Computed values

Crystal & Space group & Case & Functional & Remark & Isotropic ⁵⁵Mn hyperfine coupling a [MHz] & Axial ⁵⁵Mn hyperfine coupling b (A∥ = a + 2b) [MHz] \\
\hline
wurtzite gallium nitride & P6$_{3}$mc, hexagonal & (Mn$_{\mathrm{Ga}}$–B$_{\mathrm{Ga}}$) defect complex, charge +2, spin 1, about Cs symmetry, nucleus: Mn with 4 N at 1.69 to 1.85 Å, part of the defect and with the most spin & HSE06 & transition-metal guests' couplings missed their lab check; the orbital term is left out, and may be large & -76.9 & -30.8 \\